Simulation summary

Formula & Space group & Method & Remark & Alloy formation enthalpy from the F-43m parent compounds SrPd$_{4}$Ag and SrPt$_{4}$Ag [meV atom⁻¹] \\
\hline
SrPd$_{2}$Pt$_{2}$Ag & Imm2 & WC & doubtful: it includes the strain energy of another functional's geometry & -2.876 \\